DFT results

| Formula | Space group | Case | Method | Lattice thermal conductivity [W/(m K)] | Isotopically pure lattice thermal conductivity [W/(m K)] | Lattice thermal conductivity in 100 nm grains [W/(m K)] | Lattice thermal diffusivity [mm²/s] | Isochoric heat capacity [MJ/(m³ K)] | Heat capacity weighted anharmonic linewidth percent of frequency |
|---|---|---|---|---|---|---|---|---|---|
| BiScO₄ | No. 65 | T = 300 K | r2SCAN | 23 | 23 | 13 | 9.1 | 2.51 | 1.3 |